{"compound": "Ta-Co-Sn compound Ta₆CoSn₂", "space_group": "P31m", "system": "neutral H at an interstitial site, relative to the pure elements, supercell of 27 atoms", "method": "DFT (LDA)", "remark": "doubtful: it includes the strain energy of another functional's geometry", "formation energy E_f [eV]": -0.60}
{"compound": "Ga₇AlAs₂Sb₆", "space_group": "Pm", "system": "neutral vacant Sb site (site 5 of 6), relative to the pure elements, supercell of 32 atoms", "method": "DFT-PBEsol", "formation energy E_f [eV]": 2.50}
{"compound": "Ti-Co-Cu compound Ti₄CoCu₃", "space_group": "I4mm", "system": "neutral vacant Ti site (site 1 of 3), relative to the pure elements, supercell of 32 atoms", "method": "PET-OMAD-S (machine-learned potential)", "formation energy E_f [eV]": 3.45}
{"compound": "Sc₅SiS₅", "space_group": "C2/m", "system": "neutral vacant Sc site (site 3 of 3), relative to the pure elements, supercell of 44 atoms", "method": "DFT-HSE06", "remark": "doubtful: it includes the strain energy of another functional's geometry", "formation energy E_f [eV]": 4.14}
{"compound": "Cs₂NbSBr₅", "space_group": "I4mm", "system": "neutral Br-on-S antisite, relative to the pure elements, supercell of 36 atoms", "method": "DFT-HSE06", "remark": "doubtful: it includes the strain energy of another functional's geometry", "formation energy E_f [eV]": -0.74}
{"compound": "CaRuB", "space_group": "P4/nmm", "system": "neutral B vacancy, 24-atom cell, from the pure elements", "method": "MACE-MPA-0 (machine-learned potential)", "formation energy E_f [eV]": 2.07}
{"compound": "Sc4Ir3Ag", "space_group": "P4/mmm", "system": "neutral Ag vacancy, 32-atom cell, from the pure elements", "method": "DFT-r2SCAN", "formation energy E_f [eV]": 1.11}
{"compound": "cadmium zinc selenide (Cd₃Zn₅Se₈)", "space_group": "Pmm2", "system": "neutral vacant Zn site (site 5 of 5), relative to the pure elements, supercell of 32 atoms", "method": "SevenNet-l3i5 (machine-learned potential)", "formation energy E_f [eV]": 3.14}
{"compound": "rubidium palladium hydride (Rb₂PdH₆)", "space_group": "Fm3̄m", "system": "neutral Rb self-interstitial, relative to the pure elements, supercell of 36 atoms", "method": "DFT (LDA)", "remark": "doubtful: it includes the strain energy of another functional's geometry", "formation energy E_f [eV]": 0.08}
{"compound": "Pb7S2Se2Te3", "space_group": "P-1", "system": "neutral Se-on-Te antisite (site 2 of 2), 28-atom cell, from the pure elements", "method": "DFT-PBEsol", "formation energy E_f [eV]": -0.32}
{"compound": "YAlCO", "space_group": "R3̄m", "system": "neutral vacant Al site, relative to the pure elements, supercell of 32 atoms", "method": "DFT-PBEsol", "remark": "doubtful", "formation energy E_f [eV]": 5.87}
{"compound": "strontium hafnium titanium oxide (Sr₄Hf₃TiO₁₂)", "space_group": "P1̄", "system": "neutral vacant Sr site (8-fold site), relative to the pure elements, supercell of 40 atoms", "method": "MACE-MPA-0 (machine-learned potential)", "formation energy E_f [eV]": 7.35}